DFT results

Task: estimate the r²SCAN-D4/SMD//B3LYP-D4 with no outer waters and a literature proton hydration energy result for the formation of [Ti(CH₃O₃S)(OH)₃(H₂O)₂] from [Ti(OH)₄(H₂O)₂], CH₃O₃S⁻ and H⁺ in aqueous solution with release of H₂O (ligand, in any protonation state: methanesulfonate) (remark: not checked against measurements, and ωB97M-V/SMD's mean absolute error on binding constants is 8.1 log units).
Answer: base-10 logarithm of the equilibrium constant at 25 °C 6.2

Q: What does PBE0-D3(BJ)/SMD//B3LYP-D4 with no outer waters give for the aqueous speciation reaction [GeF₃(OH)(H₂O)₂] + HF = [GeF₄(H₂O)₂] + H₂O (remark: not checked against measurements, and ωB97M-V/SMD's mean absolute error on binding constants is 8.1 log units)?
A: The base-10 logarithm of the equilibrium constant at 25 °C is 6.2.

Task: estimate the LC-ωPBE-D3(BJ)/SMD//B3LYP-D4 with no outer waters result for the aqueous speciation reaction [VO(OH)₃] + HF = [VOF(OH)₂] + H₂O (remark: not checked against measurements, and ωB97M-V/SMD's mean absolute error on binding constants is 8.1 log units).
Answer: base-10 logarithm of the equilibrium constant at 25 °C 5.1

Task: estimate the r²SCAN-D4/SMD//B3LYP-D4 with 12 explicit outer waters result for the aqueous equilibrium [MoO3(H2SiO4)]²⁻ + H4SiO4 + H2O ⇌ [MoO3(H3SiO4)2(H2O)]²⁻ (ligand, in any protonation state: silicate) (remark: not checked against measurements, and ωB97M-V/SMD's mean absolute error on binding constants is 1.8 log units).
Answer: base-10 logarithm of the equilibrium constant at 25 °C -1.2